Computed values

Cu5Al2Si (I4/mmm) was studied in HSE06, where its D(E) averaged from about 0.2 eV below to about 0.2 eV above EF equals 0.230 states/eV per atom.
Within HSE06, Cu(Zn) in AgZn₂InTe₄ (I-42m) (on 1 of 8 sublattice sites) is found to have a computed largest gap near EF of 1.385 eV and a computed HOMO-LUMO gap of 0.000 eV.
HfTi7S8 (P-6m2) was studied in r2SCAN, where its enthalpy of formation equals -1.66 eV atom⁻¹.
Within r2SCAN, VNbO₄ (C2/m) is found to have a highest spin moment of any atom of 1.792 μ_B.
Within r2SCAN, a (110) film of Ca5Zn4Ge (about 10 Å thick (on the ordered crystal's own axes), with Mg for the outermost Ca) is found to have an E_vac − EF of 3.72 eV.
MgLaNi₂As₂ (P-3m1) was studied in r²SCAN+rVV10, where its computed energy band gap equals 0.00 eV.
Within r2SCAN, a (110)-oriented surface of In₂AsBi (I-42d) (6.9 Å thick layer) is found to have a surface energy of 0.45 J/m2.
YInSe₃ (P3m1) was studied in mTASK, where its conduction-band effective mass equals 0.24 mₑ.
Within HSE06, a (100)-oriented film of AgNiO₂ (roughly 10 angstroms thick, using the ordered phase's crystallographic axes, outermost oxygen atoms replaced by sulfur) (remark: doubtful) is found to have a computed energy band gap of 1.13 eV.
Within r2SCAN, a (100)-oriented surface of RhNbO₄ (I4₁md) (10.1 Å thick layer) is found to have a surface energy of 1.20 J/m2.
Within PBEsol, Va(O)⁰ (site 1 of 4) in ZrVO₄ (C2/m) (vs. pure elements, 36 atoms/cell) is found to have a defect formation enthalpy ΔHf of 5.65 eV.
Within MGGAC, Pb(Al) in GaAl₂P₂As (I-4m2) (10% Pb doping) is found to have a net μ_spin per cell of 0.993 μ_B and a highest spin moment of any atom of 0.129 μ_B.
Cu₂RhSe₄ (P2/m) was studied in PBEsol, where its enthalpy of formation equals -0.27 eV atom⁻¹.
Within r2SCAN, MnHfAs₂ (P-3m1) is found to have an a-axis length of 3.758 angstrom and a c-axis length of 12.42 angstrom.
AlS (Pnnm) was studied in PET-MAD-S 1.6 (machine-learned potential), where its cell volume per atom equals 22.9 A^3/atom.
A (001)-oriented surface of ZrInSn (Cmcm) (4.2 Å thick layer) was studied in r²SCAN+SOC (remark: doubtful: it includes the strain energy of another functional's geometry), where its surface energy equals 1.05 J/m2.
Within HSE06, Zr(Au) in NbAu₂ (P6/mmm) (8.33% Zr doping) is found to have a D(E) averaged from about 0.4 eV below to about 0.4 eV above EF of 0.464 states/eV per atom.
In(Zn) in UNi₄Zn (F-43m) (on 1 of 4 sublattice sites) was studied in r2SCAN, where its substitution energy equals 0.30 eV.
Within HSE06, a (110)-oriented surface of ZrNH (F-43m) (7.0 Å thick layer) is found to have a computed Eg (direct) of 2.549 eV.
Within LDA, the (100) surface of YRhAu2 (I-4m2) (6.2 Å film) (remark: doubtful: it includes the strain energy of another functional's geometry) is found to have a surface energy of 1.90 J/m2.
N(Se) (site 1 of 2) in Y₄AsSe₃ (I4/mmm) (on 1 of 12 sublattice sites) was studied in r2SCAN, where its D(E) averaged from about 0.4 eV below to about 0.4 eV above EF equals 0.373 states/eV per atom.
As substituting for P (site 4 of 7) in Al6BP7 (R3m) (1 in 21) was studied in PBEsol, where its substitution energy equals 0.40 eV.
Within r²SCAN+SOC, LaYP₂ (P4/mmm) is found to have a D(E) averaged from about 0.4 eV below to about 0.4 eV above EF of 0.094 states/eV per atom.
RuNiGaAl (Pmmm) was studied in r²SCAN+rVV10, where its enthalpy of formation equals -0.60 eV atom⁻¹.
Within HSE06, Zr3MoRu2Si3 (Cm) is found to have a D(E) averaged from about 0.4 eV below to about 0.4 eV above EF of 0.245 states/eV per atom.
Within PBEsol, Pb2GeO4 (Fddd) is found to have a conduction-band effective mass of 0.54 mₑ.
A (100)-oriented surface of CsKS (P4/nmm) (15.1 Å thick layer) was studied in LDA, where its electron affinity (EA) equals 1.54 eV.
Within HSE06, a (110)-oriented surface of MnGaB (Cmmm) (8.3 Å thick layer) (remark: doubtful) is found to have an E_vac − EF of 4.42 eV.
Within HSE06, As(Se) (site 4 of 4) in Mg₃Pb₄S₃Se₄ (Cm) (on 1 of 12 sublattice sites) is found to have a substitution energy of 1.94 eV.
Within BEEF-vdW, Cu(Al)⁰ (next to 6 Al, 4 Cu and 2 Pt) in Pt₃Cu₂Al₃ (P4mm) (32-atom host supercell) is found to have a D(E) averaged from about 0.4 eV below to about 0.4 eV above EF of 0.357 states/eV per atom.
A (110)-oriented surface of MgZr₂Mo (P4/mmm) (4.8 Å thick layer) was studied in r2SCAN, where its computed energy band gap equals 0.00 eV.
Within PET-OMat-S (machine-learned potential), a (11-20)-oriented surface of Cr₂GaC (R3m) (5.6 Å thick layer) is found to have a surface energy of 2.32 J/m2.